Calculated properties

Within DFT-r2SCAN, W2AuPd3 (space group Pmm2) is found to have a distance from Pd to its farthest first-shell neighbor of 2.853 Å.